RPBE run on Si dangling bond back-bonded to three O atoms near the interface of SiO2 on Si0.75Ge0.25(110) strained to Si, 4.3 Å into the amorphous SiO2 from interface 2, total charge 0, reaction: Si-H + HCl → Si-Cl + H2 (remark: one path at one site in one model; the reactants have a lower arrangement; not checked against measurements) finished: energy of the initial state with respect to a lone neutral passivated site and a free HCl molecule = 1.99 eV
r2SCAN+rVV10 run on trivalent carbon defect bonded to three silicon atoms near the interface of SiO2 on the polar faces of 4H-SiC, 0.8 Å into the 4H-SiC from interface 2, the C face, (000-1), of 4H-SiC against SiO2, total charge 0, reaction: C-H + HCl → C-Cl + H2 (remark: one path at one site in one model; an end point may not be fully relaxed; the reactants have a lower arrangement; not checked against measurements) finished: energy of the initial state with respect to a lone neutral passivated site and a free HCl molecule = 0.14 eV
r2SCAN run on •Si≡Si3 defect near the HfSiO4/Si(001) interface, 0.6 Å into the Si from interface 1, the upper (001) face of Si against HfSiO4, total charge 0, reaction: Si-H + HCl → Si-Cl + H2 (remark: one path at one site in one model; not checked against measurements) finished: energy of the initial state with respect to a lone neutral passivated site and a free HCl molecule = 0.74 eV, energy at the top of the reaction barrier, taking the isolated uncharged passivated site plus HCl in vacuum as zero = 1.16 eV, final-state energy minus the summed energies of the separate neutral passivated site and gas-phase HCl molecule = -0.03 eV, reaction energy referenced to isolated reactants, with the products fully separated = -0.15 eV